| Compound | Symmetry | System | Theory | Remark | Isotropic ¹¹B hyperfine coupling a [MHz] | Axial ¹¹B hyperfine coupling b (A∥ = a + 2b) [MHz] | Quadrupole coupling eQVzz/h of ¹¹B [MHz] | Net spin on the atom (in its Voronoi cell) [electrons] |
|---|---|---|---|---|---|---|---|---|
| BN | F-43m | Mg on B's site next to a vacancy of B, charge -1, spin 1/2, about C1 symmetry, nucleus: B with 4 N at 1.53 to 1.58 Å, 1.53 Å from the atom with the most spin | DD-PBE0 on HSE06 geometries | the ground state is unsure | -16.4 | 2.94 | -0.38 | -0.003 |